compound; space group; case; theory; result
SrCa₂Zn₂; I4/mmm; (100)-oriented surface, 9.8 Å thick film; DFT-r2SCAN; surface energy per unit area 0.50 J m⁻²
Fe2CoNi2; R-3m; -; DFT-r2SCAN; cell volume per atom 11.1 Å³ per atom